Calculated properties

| compound | symmetry | method | shear elastic modulus [GPa] | elastic modulus (E) [GPa] |
|---|---|---|---|---|
| Ti5Mn3C | P4/mmm, no. 123 | r²SCAN | 67 | 171 |
| MnFe3B2 | Fdd2, no. 43 | r²SCAN | 141 | 342 |
| CsClO4 | P4/n, no. 85 | r²SCAN | 9 | 23 |
| LiCa2Mn2P3 | P6_3/mmc, no. 194 | r²SCAN | 40 | 97 |